DFT results

Crystal	Case	Method	Remark	Reaction energy of the ligand's uptake [eV]
fluorinated m-ZrO2(-111), F areal density 18.0 × 10¹⁴ cm⁻²	reaction Zr* + pyridine(g) → Zr(py)* (py = pyridine) at a top Zr atom (originally bonded to already come out onto the surface, 6.4 Å from its site, and has 6 F), with surface reconstruction, 1.33 nm² surface cell	ωB97M-V//r2SCAN+rVV10	not checked against measurements; includes a rearrangement of the surface; the surface has many rebuilt forms, and lower ones may exist; the surface is metastable, as it has a lower form	-1.82
HfF4 (amorphous)	reaction Hf(C2H5)* + F* + C2H6(g) → Hf(C2H5)2* + HF(g) at a top Hf atom (originally bonded to 6 F), 1.39 nm² slab cell	r2SCAN+rVV10	not checked against measurements; one site of one small amorphous model	2.34
(01-12) surface of α-AlF3 at its pentacoordinate site	reaction Al(C2H5)2* + F* + Zn(C2H5)2(g) → Al(C2H5)3* + ZnF(C2H5)(g) at a top Al atom (originally bonded to 5 F), 1.92 nm² slab cell	ωB97M-V//r2SCAN+rVV10	not checked against measurements; a state may be metastable	1.29
HfF4(100)	reaction Hf(OCH3)* + F* + CH3OH(g) → Hf(OCH3)2* + HF(g) at a top Hf atom (originally bonded to 6 F), 1.52 nm² cell	RPBE//r2SCAN+rVV10	not checked against measurements; a state may be metastable	0.53
(001) facet of SnF4	reaction Sn(NMe2)* + F* + Ga(NMe2)3(g) → Sn(NMe2)2* + GaF(NMe2)2(g) at a top Sn atom (originally bonded to 6 F), 1.65 nm² slab cell	HSE06-D3(BJ)//r2SCAN+rVV10	not checked against measurements; a state may be metastable	-0.21
(010) facet of YF3	reaction YCl2* + F* + HCl(g) → YCl3* + HF(g) at a top Y atom (originally bonded to 8 F), 1.66 nm² slab cell	HSE06-D3(BJ)//r2SCAN+rVV10	not checked against measurements	0.03
fluorine-passivated β-Ga2O3(010) with 11.6 fluorine atoms per nm²	reaction GaH* + F* + H2(g) → GaH2* + HF(g) at a top Ga atom (originally bonded to 3 F and 2 O), 1.37 nm² slab cell	RPBE//r2SCAN+rVV10	not checked against measurements; a state may be metastable; the surface is metastable, as it has a lower form	1.12
bare bixbyite Sc2O3(111)	reaction Sc* + Hhfac(g) → Sc(hfac)* + H* (on O) at a top Sc atom (originally bonded to 5 O), 1.67 nm² cell	r2SCAN+rVV10	not checked against measurements; a state may be metastable	-2.84
clean (101) surface of anatase TiO2	reaction Ti(hfac)2* + Hhfac(g) → Ti(hfac)3* + H* (on O) at a top Ti atom (originally bonded to 5 O), 1.55 nm² slab cell	RPBE//r2SCAN+rVV10	not checked against measurements; a state may be metastable; crowded by its periodic images; the last uptake includes an O atom's return to its site	-0.95
alpha-cristobalite SiO2 (101) surface bearing 4.9 F per square nanometre	reaction Si* + F* + Si(CH3)3(OCH3)(g) → Si(OCH3)* + SiF(CH3)3(g) at a top Si atom (originally bonded to 3 O and 1 F), 1.63 nm² slab cell	r2SCAN+rVV10	not checked against measurements	-0.27
clean amorphous HfO2 surface	reaction Hf* + CF3COOH(g) → Hf(CF3COO)* + H* (on O) at a top Hf atom (originally bonded to 5 O), 1.19 nm² slab cell	HSE06-D3(BJ)//r2SCAN+rVV10	not checked against measurements; one patch of a glass that a learned potential made	-2.93
(0001) facet of LaF3	reaction La(CH3)2* + F* + Al(CH3)3(g) → La(CH3)3* + AlF(CH3)2(g) at a top La atom (originally bonded to 9 F), 1.33 nm² slab cell	rev-vdW-DF2//r2SCAN+rVV10	not checked against measurements	1.28
(111) facet of SrF2	reaction Sr(CH3)* + F* + CH4(g) → Sr(CH3)2* + HF(g) at a top Sr atom (originally bonded to 7 F), 1.29 nm² slab cell	HSE06-D3(BJ)//r2SCAN+rVV10	not checked against measurements	3.07
fluorinated bixbyite In2O3(111), with 3.4 F per nm²	reaction In(NH3)* + NH3(g) → In(NH3)2* at a top In atom (originally bonded to 3 O and 3 F), 1.78 nm² cell	r2SCAN+rVV10	not checked against measurements; a state may be metastable	1.21
fluorinated wurtzite ZnO(10-10), with 11.9 F per nm²	reaction Zn* + DME(g) → Zn(DME)* (DME = 1,2-dimethoxyethane) at a top Zn atom (originally bonded to 4 F and 1 O), 1.34 nm² cell	ωB97M-V//r2SCAN+rVV10	not checked against measurements; the surface is metastable, as it has a lower form	-1.39
ZnF2(110)	reaction Zn* + pyridine(g) → Zn(py)* (py = pyridine) at a top Zn atom (originally bonded to 5 F), 1.65 nm² cell	rev-vdW-DF2//r2SCAN+rVV10	not checked against measurements	-1.55
(0001)-oriented β-Si3N4 with a mixed surface termination of F (6.0 per nm²) and NH (6.0 per nm²)	reaction Si* + F* + Hhfac(g) → Si(hfac)* + HF(g) at a top Si atom (originally bonded to 3 N and 1 F), 1.50 nm² slab cell	HSE06-D3(BJ)//r2SCAN+rVV10	not checked against measurements	0.63
GaN(0001), with three F for every four top Ga atoms	reaction GaCl2* + F* + HCl(g) → GaCl3* + HF(g) at a top Ga atom (originally bonded to 3 N and 3 F), 1.40 nm² cell	HSE06-D3(BJ)//r2SCAN+rVV10	not checked against measurements; a state may be metastable; the polar slab has an unscreened field	-0.53
CoCl2(10-14)	reaction Co* + NMe3(g) → Co(NMe3)* at a top Co atom (originally bonded to 5 Cl), 1.49 nm² cell	HSE06-D3(BJ)//r2SCAN+rVV10	not checked against measurements	-1.10
a-Al2O3 with an areal fluorine density of 7.2×10¹⁴ cm⁻²	reaction Al(OCH3)2* + F* + Si(CH3)3(OCH3)(g) → Al(OCH3)3* + SiF(CH3)3(g) at a top Al atom (originally bonded to 2 O and 2 F), 1.11 nm² slab cell	r2SCAN+rVV10	not checked against measurements; a state may be metastable; one patch of a glass that a learned potential made; the surface is metastable, as it has a lower form	0.35
(10-14) facet of NiCl2	reaction Ni(HCOO)* + Cl* + HCOOH(g) → Ni(HCOO)2* + HCl(g) at a top Ni atom (originally bonded to 5 Cl), 1.44 nm² slab cell	rev-vdW-DF2//r2SCAN+rVV10	not checked against measurements	0.48
(10-14) facet of MnCl2	reaction Mn(acac)* + Cl* + Hacac(g) → Mn(acac)2* + HCl(g) at a top Mn atom (originally bonded to 5 Cl), 1.58 nm² slab cell	r2SCAN+rVV10	not checked against measurements	0.08
(111) facet of CaF2	reaction Ca* + F* + Sn(acac)2(g) → Ca(acac)* + SnF(acac)(g) at a top Ca atom (originally bonded to 7 F), 1.52 nm² slab cell	RPBE//r2SCAN+rVV10	not checked against measurements	0.49
BaF2(111)	reaction Ba(acac)* + F* + Sn(acac)2(g) → Ba(acac)2* + SnF(acac)(g) at a top Ba atom (originally bonded to 7 F), 1.48 nm² cell	RPBE//r2SCAN+rVV10	not checked against measurements	0.56
GaF3(01-12) with one added GaF3 unit	reaction Ga* + F* + Al(CH3)3(g) → Ga(CH3)* + AlF(CH3)2(g) at the added Ga atom (originally bonded to 6 F), 2.01 nm² cell	ωB97M-V//r2SCAN+rVV10	not checked against measurements	-1.67
AlOF (amorphous)	reaction Al(py)* + pyridine(g) → Al(py)2* (py = pyridine) at a top Al atom (originally bonded to 4 F and 2 O), with surface reconstruction, 1.39 nm² surface cell	ωB97M-V//r2SCAN+rVV10	not checked against measurements; a state may be metastable; crowded by its periodic images; one site of one small amorphous model	0.74
unfunctionalized hexagonal La2O3(0001)	reaction La(OCH3)* + CH3OH(g) → La(OCH3)2* + H* (on O) at a top La atom (originally bonded to 6 O), 1.20 nm² slab cell	RPBE//r2SCAN+rVV10	not checked against measurements	-0.42
AlN(0001), with three F for every four top Al atoms	reaction Al* + F* + Hacac(g) → Al(acac)* + HF(g) at a top Al atom (originally bonded to 3 N and 3 F), 1.33 nm² slab cell	ωB97M-V//r2SCAN+rVV10	not checked against measurements; the polar slab has an unscreened field	-2.20
β-ZrF4(100)	reaction Zr* + F* + SiBr4(g) → ZrBr* + SiFBr3(g) at a top Zr atom (originally bonded to 6 F), 1.54 nm² cell	RPBE//r2SCAN+rVV10	not checked against measurements	-0.04
sixfold-coordinated site on ScF3(100)	reaction Sc* + F* + CH4(g) → Sc(CH3)* + HF(g) at a top Sc atom (originally bonded to 6 F), 1.62 nm² slab cell	RPBE//r2SCAN+rVV10	not checked against measurements	2.62
bare monoclinic HfO2(-111)	reaction Hf(tfac)* + Htfac(g) → Hf(tfac)2* + H* (on O) (tfac = trifluoroacetylacetonate) at a top Hf atom (originally bonded to 6 O), 1.31 nm² cell	RPBE//r2SCAN+rVV10	not checked against measurements; a state may be metastable	-0.35
(111) facet of CdF2	reaction Cd* + F* + Hhfac(g) → Cd(hfac)* + HF(g) at a top Cd atom (originally bonded to 7 F), 1.50 nm² slab cell	HSE06-D3(BJ)//r2SCAN+rVV10	not checked against measurements	-0.06